Simulation summary

Formula, Space group, Case, Functional, Remark, Result
Ca3Au4Zn2In2, P-3m1, "neutral In-on-Au antisite (3-fold site), 33-atom cell, from the pure elements", N12, doubtful: it includes the strain energy of another functional's geometry, defect formation enthalpy ΔH_f 0.63 eV
orthorhombic NiPd3Cu2Sn2, "Pmmm, no. 47", -, r2SCAN meta-GGA, -, volume 14.8 Å^3/atom
hexagonal Ba3As2Bi, "P-62m, no. 189", -, DFT (PBEsol), -, elastic stiffness coefficient c44 17.25 GPa; VRH Poisson's ratio 0.310; polycrystalline P-wave velocity 3.073 km/s; polycrystalline transverse sound velocity 1.613 km/s; Debye temperature from elastic wave velocities 159.5 K
B2 PdAl, "Pm-3m, no. 221", "Fe_Pd center, 1 in 16", HSE06 hybrid DFT, doubtful, substitution energy E_sub 1.77 eV
NbSe2Br2, C2/m, "sheet, 2 layers", r2SCAN+D3(BJ), -, E_vac − E_VBM 5.43 eV
tetragonal WCo3(100) surface, "I4/mmm, no. 139", 8.9 Å film, MACE-MPA-0 (machine-learned potential), -, surface formation energy 3.03 J/m^2
CaNi2Ga2, P4/nmm, "(100) surface, 4.1 Å film", r2SCAN meta-GGA, doubtful, workfunction 2.73 eV
D4-ordered AgSbTe2, -, -, DFT-LDA, -, calculated E_LUMO − E_HOMO 0.000 eV